DFT results

We ran GGA-PBEsol on Gd2CN2O2 (P-3m1) ((0001) biaxial strain, ε∥ = +1.5%, ε⊥ = 0) (remark: doubtful) and found that its electron effective mass is 7.03 m0.

When Ca2MnI6 (P-31m) is calculated with CAM-B3LYP, the computed energy band gap is 6.81 eV.

When La8Pd2Se2S3O (C2/m) (at p = 3 GPa) is calculated with r²SCAN, the volume per atom is 25.0 A^3/atom.

We ran r2SCAN+D3(BJ) on C18H14N2S4 (P21/c) (ε_biax = -1% in the (100) plane) and found that its longest S bond length in the first coordination shell is 1.742 Å.

When ordered MnGa0.5Al0.5 (P4/mmm) is calculated with DFT-LDA, the total magnetic moment per atom is 0.95 Bohr magnetons per atom.

When NbZr3SnO10 (R3m) is calculated with MACE-MPA-0 (machine-learned potential), the compression modulus is 170 GPa.

We ran r²SCAN on W2Mo2CrC5 (Cm) and found that its formation energy is -0.12 eV atom⁻¹.

When ordered BCl0.5Br2.5 (Pm) is calculated with DSH, the computed lowest direct band-gap energy E_dir is 7.575 eV.

We ran PBEsol+DMFT on NbWZr2S8 (P3m1) (at 0.5 GPa) and found that its maximum long-time d-shell magnetic moment in the paramagnetic phase is 0.274 μB, its largest instantaneous d-shell magnetic moment is 1.694 μB and its quasiparticle mass enhancement 1/Z is 1.167.

When ordered In0.5Ga0.5P0.5As0.5 (Pmm2) (ε_biax = -1.6% in the (001) plane) is calculated with GGA-PBEsol, the electron effective mass is 0.03 m0.

When TaNi3AlGa (Pmm2) is calculated with SG4, the density of states N(E) averaged over approximately EF ± 0.4 eV is 0.675 states/eV per atom.

We ran HSE on Al2PbZrO6 (R3) (R3 order with 23% unlike pairs) (remark: doubtful: it includes the strain energy of another functional's geometry) and found that its energy relative to the R3 ordering with 100% unlike pairs is 69.02 meV atom⁻¹.